crystal & case & method & remark & result \\
\hline
CHF₃ on the fluorinated (111) surface of bixbyite Y₂O₃ carrying 3.1 bridging F atoms per nm² & molecular adsorption, coverage 0.52 nm⁻² & r2SCAN+rVV10 & - & deformation energy of the substrate 0.04 eV; adsorbate distortion energy 0.03 eV; interaction energy of adsorbate and substrate frozen in their adsorbed geometries -0.73 eV; change in nonlocal dispersion energy on adsorption -0.20 eV; zero-point vibrational energy difference upon adsorption 0.02 eV; highest harmonic ν̃ of the adsorbate 3147 cm-1 \\
SrO-terminated tetragonal SrTiO₃(001), hydroxylated with 3.3 two-Sr-bridging OH and 3.3 lattice OH per nm², with PH₃ adsorbed & molecular adsorption, coverage 0.83 nm⁻² & r2SCAN+rVV10 & the real surface's reconstruction is left out; the surface is metastable, as it has a lower form & deformation energy of the substrate 0.03 eV; adsorbate distortion energy 0.01 eV; interaction energy of adsorbate and substrate frozen in their adsorbed geometries -0.46 eV; change in nonlocal dispersion energy on adsorption -0.17 eV; zero-point vibrational energy difference upon adsorption 0.05 eV; highest harmonic ν̃ of the adsorbate 2387 cm-1 \\
CF₂ adsorbate on a bare α-Al₂O₃(11̄02) slab & molecular adsorption, coverage 0.82 nm⁻² & r2SCAN+rVV10 & at best metastable, as a reacted form is lower in r2SCAN+rVV10; a bond of the surface opens & deformation energy of the substrate 2.19 eV; adsorbate distortion energy 0.18 eV; interaction energy of adsorbate and substrate frozen in their adsorbed geometries -3.80 eV; change in nonlocal dispersion energy on adsorption -0.17 eV; zero-point vibrational energy difference upon adsorption 0.11 eV; highest harmonic ν̃ of the adsorbate 1181 cm-1 \\
pyridine adsorbed on Ge(111), with one H on each top Ge atom & coverage 0.80 per nm², intact & r2SCAN+rVV10 & - & deformation energy of the substrate 0.01 eV; adsorbate distortion energy 0.00 eV; interaction energy of adsorbate and substrate frozen in their adsorbed geometries -0.31 eV; change in nonlocal dispersion energy on adsorption -0.23 eV \\
AlMe2(OiPr) adsorbed on bare In0.5Ga0.5As(110) & coverage 0.51 per nm², intact & r2SCAN+rVV10 & the alloy is an ordered stand-in & deformation energy of the substrate 0.50 eV; adsorbate distortion energy 1.06 eV; interaction energy of adsorbate and substrate frozen in their adsorbed geometries -3.42 eV; change in nonlocal dispersion energy on adsorption -0.50 eV \\
BCl₃ on clean, adsorbate-free zinc-blende ZnS(110) & molecular adsorption, coverage 0.82 nm⁻² & r2SCAN+rVV10 & - & deformation energy of the substrate 0.49 eV; adsorbate distortion energy 1.56 eV; interaction energy of adsorbate and substrate frozen in their adsorbed geometries -2.99 eV; change in nonlocal dispersion energy on adsorption -0.36 eV; zero-point vibrational energy difference upon adsorption 0.01 eV; highest harmonic ν̃ of the adsorbate 759 cm-1 \\
Si(OEt)4 adsorbed on bare Cu(100) & coverage 0.99 per nm², intact & r2SCAN+rVV10 & - & deformation energy of the substrate 0.06 eV; adsorbate distortion energy 0.28 eV; interaction energy of adsorbate and substrate frozen in their adsorbed geometries -1.77 eV; change in nonlocal dispersion energy on adsorption -0.94 eV \\
Sn(NMe2)4 adsorbed on bare hexagonal La2O3(0001) & coverage 0.83 per nm², intact & r2SCAN+rVV10 & - & deformation energy of the substrate 0.41 eV; adsorbate distortion energy 1.24 eV; interaction energy of adsorbate and substrate frozen in their adsorbed geometries -4.03 eV; change in nonlocal dispersion energy on adsorption -0.98 eV \\
HfCp(NMe2)3 adsorbed on hydroxylated monoclinic HfO2(001), with 7.6 bridging OH per nm² & coverage 0.95 per nm², intact & r2SCAN+rVV10 & partly dissociated, with a bond stretched by over 18%; at best metastable, as a reacted form is lower in r2SCAN+rVV10 & deformation energy of the substrate 1.39 eV; adsorbate distortion energy 3.33 eV; interaction energy of adsorbate and substrate frozen in their adsorbed geometries -6.00 eV; change in nonlocal dispersion energy on adsorption -1.19 eV \\
adsorbed CO on a GaN(0001) surface with H on 75% of the top Ga atoms & molecular adsorption, coverage 0.95 nm⁻² & r2SCAN+rVV10 & the slab has an unscreened polarization field & deformation energy of the substrate 0.12 eV; adsorbate distortion energy 0.00 eV; interaction energy of adsorbate and substrate frozen in their adsorbed geometries -0.95 eV; change in nonlocal dispersion energy on adsorption -0.15 eV; zero-point vibrational energy difference upon adsorption 0.05 eV; highest harmonic ν̃ of the adsorbate 2257 cm-1 \\
B₂H₆/Al(111), clean surface & molecular adsorption, coverage 0.91 nm⁻² & r2SCAN+rVV10 & - & deformation energy of the substrate 0.00 eV; adsorbate distortion energy 0.00 eV; interaction energy of adsorbate and substrate frozen in their adsorbed geometries -0.21 eV; change in nonlocal dispersion energy on adsorption -0.14 eV \\
NF₃/Pd(111), clean surface & molecular adsorption, coverage 0.95 nm⁻² & r2SCAN+rVV10 & at best metastable, as a reacted form is lower in r2SCAN+rVV10 & deformation energy of the substrate 0.02 eV; adsorbate distortion energy 0.00 eV; interaction energy of adsorbate and substrate frozen in their adsorbed geometries -0.44 eV; change in nonlocal dispersion energy on adsorption -0.24 eV; zero-point vibrational energy difference upon adsorption 0.01 eV; highest harmonic ν̃ of the adsorbate 905 cm-1 \\
acetic acid adsorbed on fluorinated MgO(111), with 13.1 bridging F per nm² & molecular adsorption, coverage 1.09 nm⁻² & r2SCAN+rVV10 & - & deformation energy of the substrate 0.01 eV; adsorbate distortion energy 0.00 eV; interaction energy of adsorbate and substrate frozen in their adsorbed geometries -0.31 eV; change in nonlocal dispersion energy on adsorption -0.19 eV \\
SiF₄ on F-functionalized α-cristobalite SiO₂(101) (4.9 F per nm²) & molecular adsorption, coverage 0.61 nm⁻² & r2SCAN+rVV10 & - & deformation energy of the substrate 0.00 eV; adsorbate distortion energy 0.00 eV; interaction energy of adsorbate and substrate frozen in their adsorbed geometries -0.32 eV; change in nonlocal dispersion energy on adsorption -0.17 eV; zero-point vibrational energy difference upon adsorption 0.01 eV; highest harmonic ν̃ of the adsorbate 1033 cm-1 \\
1,1,1,5,5,5-hexafluoro-2,4-pentanedione (enol tautomer) adsorbed on bare GaAs(110) & molecular adsorption, coverage 0.74 nm⁻² & r2SCAN+rVV10 & - & deformation energy of the substrate 0.75 eV; adsorbate distortion energy 4.19 eV; interaction energy of adsorbate and substrate frozen in their adsorbed geometries -5.94 eV; change in nonlocal dispersion energy on adsorption -0.50 eV \\
EtOH adsorbed on bare monoclinic ZrO2(001) & coverage 0.93 per nm², intact & r2SCAN+rVV10 & the surface is metastable, as it has a lower form; at best metastable, as a reacted form is lower in r2SCAN+rVV10 & deformation energy of the substrate 0.27 eV; adsorbate distortion energy 0.10 eV; interaction energy of adsorbate and substrate frozen in their adsorbed geometries -2.15 eV; change in nonlocal dispersion energy on adsorption -0.28 eV \\